Simulation summary

Q: What does r²SCAN+rVV10 give for tetragonal (P42/nmc) HfO2 with Zr on 75% of the cation sites, the dopants occupying adjacent cation planes in turn, normal to the b axis of the polar phase (unstrained Zr24Hf8O64 supercell)?
A: The volume/cation is 33.42 Å^3.

Task: estimate the LAK on r²SCAN geometries result for an In atom (bonded to 5 O at 2.09 to 2.17 Å) in a-InGaZnO4 at a low density of 5.53 g/cm³ (melt-quench model no. 3, without defects) (remark: such values missed their lab check, which had only other elements; a learned potential made the glass).
Answer: quadrupole coupling constant C_Q of ¹¹⁵In -164 MHz

Task: estimate the RPBE result for H at the Σ13 (320)[001] symmetric tilt grain boundary in fcc Cu (one solute atom per 0.69 nm²) (remark: only its sign in r2SCAN was checked against measurements).
Answer: ΔW_sep per solute atom (Rice-Wang), solute at the most stable site of either fracture surface, negative for embrittlement -0.40 eV

Task: estimate the DFT-r2SCAN result for slip along [0001] on the (10-10) plane of AlN (P63mc) (slip between atomic layers separated by 1.79 Å) (remark: not checked against measurements; a relaxation didn't converge; the crystal came apart on this path, so it's no barrier to slip).
Answer: unstable stacking fault energy γ_usf with relaxation only normal to the slip plane 5402 mJ/m², fraction of the full slip at which the generalized stacking fault energy peaks, relaxed only along the normal 0.44 and theoretical shear strength from the maximum slope of the γ-surface slip path, with relaxation only perpendicular to the slip plane 48.52 GPa

Q: What does B3LYP-D4/C-PCM with no outer waters give for [Cu(C10H12N2O8)]2- in aqueous media (distorted octahedral, doublet, ligand bound by 2 amine N and 4 carboxyl O; ligand, in any protonation state: ethylenediaminetetraacetate)?
A: The Cu–O(carboxy) bond length, shortest is 1.963 Å, the largest distance from Cu to a coordinated carboxyl O atom is 2.156 Å and the distance from the Cu center to the coordinated amine nitrogen is 2.273 Å.

Task: estimate the DFT-r2SCAN result for Te on Ag's site at the top of the slip by 1/6[11-2] on (111) in Ag (Fm-3m) (remark: not checked against measurements).
Answer: E_seg at the site nearest the fault plane, negative for binding -0.121 eV and Δγ per 1% of sites (dilute random solution estimate) -4.3 mJ/m²

Q: What does transition-state theory on ωB97M-V//r²SCAN+rVV10 give for the reaction C3H7Cl2Si* + H* → C3H8 + Cl2Si* at a full inhibitor layer of trichloro(propyl)silane (bound by Si(nPr)Cl3 + H* → SiC3H7Cl2* + HCl; 2.7 per nm²) on amorphous Al2O3 film surface with an areal OH density of 7.2/nm² (simulation cell cross-section 1.11 nm²) (remark: r2SCAN+rVV10 missed its lab check on layers' densities and losses; a lower path may exist; one patch of a glass that a learned potential made; the saddle may be that of another motion; the slab has a lower form; with estimated vibrations)?
A: The log10(kf/s⁻¹) at 250 °C is -10.6.

Task: estimate the DFT (LDA) result for layered hexagonal AlN doped with 50 cat% Y, held flat (relaxed lattice parameters and positions (zero stress), one Al24Y24N48 SQS, no configurational averaging) (remark: not checked against measurements).
Answer: lattice constant a 3.613 Å and c 4.613 Å

Task: estimate the PBEsol on rescaled r²SCAN geometries (VASP) result for O_Ge at the ESF on the (111) plane in Ge (Fd-3m) (q = 0, with respect to the same defect in the bulk) (remark: not checked against measurements).
Answer: E_seg (cubic stacking, 1.2 Å from the fault midplane) -0.071 eV, segregation energy in a hexagonally stacked layer 2.0 Å from the fault centre -0.083 eV and E_seg (cubic stacking, 5.3 Å from the fault midplane) -0.090 eV

Q: What does ωB97M-V//ωB97X-D3(BJ) give for the ligand-exchange pathway from SnCl2 + Si2H6 to SnHCl + SiH3SiH2Cl in the gas phase?
A: The κ_Eckart (highest TS, 100 °C) is 1.1, the κ_Eckart (highest TS, 200 °C) is 1, the κ_Eckart (highest TS, 300 °C) is 1 and the κ_Eckart (highest TS, 400 °C) is 1.

Task: estimate the PBEsol at r²SCAN's lattice result for zinc-site silicon in ZnO (charge +2, C3v symmetry, local vibrational mode: the highest of 3, 2-fold degenerate) (remark: its lab check passed, but had no case like this).
Answer: vibrational frequency in the harmonic approximation 806 cm-1

Task: estimate the r²SCAN+rVV10 result for an isolated slab with 3 metal-atom layers built from bulk ferroelectric Pca21 ZrO2 in the (111) orientation (polar axis along c, 4 H2O adsorbed on each surface per 46 Å² cell) (remark: not checked against measurements).
Answer: mean nearest-neighbor cation–anion distance in cation layer 1 from the polarization's positive face 2.133 Å, mean nearest-neighbor cation–anion distance in cation layer 2 from the polarization's positive face 2.136 Å and mean nearest-neighbor cation–anion distance in cation layer 3 from the polarization's positive face 2.141 Å

Task: estimate the one-shot HSE06 on r²SCAN+rVV10 orbitals and geometries result for an isolated slab with 8 metal-atom layers built from bulk ferroelectric Pca21 HfO2 in the (110) orientation (polar axis along c, 3 HCl adsorbed on each surface per 36 Å² cell) (remark: not checked against measurements; some molecules are loosely bound and turn easily; sensitive to the arrangement of H).
Answer: change in ionization potential relative to the bare film (from the bulk VBM, averaged over both surfaces) 2.38 eV

Q: What does ωB97M-V/C-PCM//B3LYP-D4 give for HF attack on an Y(OH)2(H2O)-OY(OH)2(H2O) cluster representing Y2O3 with Y–O bond rupture in aqueous medium (3 additional explicit water molecules, 1 M etchant, pathway in which the metal first binds the incoming group) (remark: this method missed its lab check; includes the metal's uptake of water; the metal may hold too few waters; forms with a further bridge, which can be much lower, were left out)?
A: The G(reactant complex) − G(separated reactants) at 25 °C is -145.7 kJ/mol, the ΔG of TS1 for Y-F bond formation at 25 °C with respect to the separate reactants is -126.0 kJ/mol, the ΔG of the intermediate vs. separated reactants (bond intact, new ligand other than H2O on the metal, 25 °C) is -170.9 kJ/mol, the ΔG‡(TS2) with respect to the separated reactants for Y–O bond scission at 25 °C is -119.3 kJ/mol and the ΔG of the product complex vs. separated reactants (25 °C) is -104.2 kJ/mol.

Task: estimate the rev-vdW-DF2 result for SiH3N(CH3)2* dissociation to N(CH3)2* + SiH3* on Si-terminated MoSi2(112) (tetragonal phase) (remark: not checked against measurements).
Answer: reaction energy for separately adsorbed reactants and products -0.49 eV

Q: What does DFT-r2SCAN give for the 14 O atoms (those within 4 Å of the defect) at an O vacancy holding two H (charge 0; as two H on metals; the missing O was bonded to 3 In and 1 Ga; nearest metals Ga at 1.8 Å, In at 2.3 Å, In at 2.7 Å, In at 2.7 Å and In at 3.4 Å) in amorphous In-Ga-Zn-O (In:Ga:Zn = 3:1:1) (remark: not checked against measurements; a learned potential made the glass)?
A: The average initial-state O 1s BE shift vs. the same atoms in the defect-free cell is -0.21 eV.

Task: estimate the r²SCAN+rVV10 result for the reaction [C2H3O2]* + Ru(PhEt)(Et-chd) → [C2H3O2]Ru(PhEt)* + Et-chd (Ru(PhEt)(Et-chd) = (1-ethyl-1,4-cyclohexadiene)(ethylbenzene)ruthenium) at a full inhibitor layer of acetic acid (bound by AcOH → C2H3O2* + ½ H2; 7.6 per nm²), less one molecule per cell, on clean Ru(0001) (simulation cell cross-section 1.57 nm²) (remark: not checked against measurements; from a constrained structure, not a true saddle).
Answer: saddle-point energy relative to the isolated reactants 1.76 eV and barrier height measured from the adsorbed state 2.36 eV

Task: estimate the ωB97X-D3(BJ) result for gaseous GaMe2(OEt)⁺ (doublet, cation of: ethoxodimethylgallium).
Answer: Hirshfeld partial charge on gallium 0.66 e, stockholder (Hirshfeld) charge on each methyl ligand -0.01 e, Hirshfeld charge on the ethoxy ligand 0.36 e, Hirshfeld spin population on the Ga atom 0.01, Hirshfeld spin population ρ_spin of each coordinated methyl group 0.02 and OEt Hirshfeld spin population 0.95

Task: estimate the DD-RSH-CAM result for a silicon interstitial in alpha-GeTe (remark: a lower state may be missing; spin-orbit coupling matters here, and is left out; may be too deep; a charge may not be stable; this method missed its lab check).
Answer: (−/2−) double acceptor level above the valence band 0.41 eV and (−/2−) double acceptor level below the conduction band 0.13 eV

Q: What does B2GP-PLYP-D3(BJ)//ωB97X-D3(BJ) give for the gas-phase dissociative ionization e⁻ + Ge(OH)(hfac) → Ge(OH) + hfac⁺ (rearranged) + 2 e⁻ (hfac: hexafluoroacetylacetonato) (remark: not checked against measurements)?
A: The thermochemical threshold at 0 K is 14.38 eV.

Task: estimate the DFT-r2SCAN result for Sr and Zr co-doped wurtzite GaN (25% and 25% of cation sites, respectively) (unstressed single-domain crystal, disorder represented by a single Ga24Sr12Zr12N48 quasirandom cell) (remark: not checked against measurements).
Answer: elastic tensor component C11 178 GPa, elastic tensor component C12 101 GPa, elastic tensor component C13 91 GPa, elastic tensor component C33 147 GPa and elastic tensor component C44 52 GPa

Q: What does r²SCAN+rVV10 give for Zn_Mo in free-standing monolayer 2H-MoSe2 (remark: such values missed their lab check)?
A: The (+/0) donor level above the valence band is 0.00 eV, the donor ionization energy (+/0) is 1.57 eV, the position of the +1/0 defect transition level relative to E_vac is -5.58 eV, the acceptor ionization energy (0/−) is 0.74 eV, the (0/−) acceptor level below the conduction band is 0.83 eV and the position of the 0/-1 defect transition level relative to E_vac is -4.84 eV.

Q: What does RPBE//rev-vdW-DF2 give for *RhCl(CO)2 → *Rh(CO)2 + *Cl on CO*-precovered Rh(111), 7.9 CO* nm⁻² (cell cross-section 1.01 nm^2) (remark: an adsorbed state may be short-lived; the barrier may be too high, as the path starts above the reactants' lowest state; the layer rearranges into a higher form than its reference, and a lower one may exist)?
A: The activation barrier relative to the adsorbed reactant is 0.19 eV.

Task: estimate the optB88-vdW//rev-vdW-DF2 result for the reaction Al(N(CH3)2)(CH3)* → Al(N(CH3)2)* + CH3* on Mo(111) (remark: the same calculation in rev-vdW-DF2 missed its lab check).
Answer: activation barrier relative to the adsorbed reactant 0.37 eV